Computed values

| formula | symmetry | system | method | bandgap of the HSE06 calculation used as input to G0W0 [eV] |
|---|---|---|---|---|
| triclinic RuAg2CO2F6 | P-1, no. 2 | start: HSE06 | DFT (HSE06) | 2.34 |
| orthorhombic CdCuO2 | Cmme, no. 67 | start: HSE06 | DFT (HSE06) | 1.74 |
| monoclinic NiN2O2F4 | C2/m, no. 12 | start: HSE06 | DFT (HSE06) | 2.48 |
| orthorhombic Fe3K2O4 | Ibam, no. 72 | start: HSE06 | DFT (HSE06) | 1.46 |